Q: What does rVV10 give for Mo4Te5S3 [Cm]?
A: The volume is 23.6 Å³ per atom.

Task: estimate the DFT (PBEsol) result for LaFeCN [P4/nmm] (under 15 GPa pressure).
Answer: volume 11.1 Å³ per atom

Task: estimate the SevenNet-0 (machine-learned potential) result for AuCu4NiSn2 [Amm2].
Answer: volume 15.0 Å³ per atom

Q: What does DFT (r2SCAN) give for Ba2CuO3 [Immm] (-0.8% isotropic strain within the (001) plane)?
A: The volume is 16.9 Å³ per atom.

Task: estimate the DFT (PBEsol) result for Hf3Ir [Pm-3n].
Answer: volume 18.6 Å³ per atom

Task: estimate the DFT (r2SCAN) result for Ta5Nb4 [Fmmm] (-1.5% uniaxial strain along [010]).
Answer: volume 18.0 Å³ per atom

Q: What does hybrid DFT (HSE06) give for Hf2FePtSb2 [I-42d]?
A: The volume is 19.7 Å³ per atom.

Task: estimate the DFT (PBEsol) result for RhCo3Ni2Cu6 [I4/mmm].
Answer: volume 11.2 Å³ per atom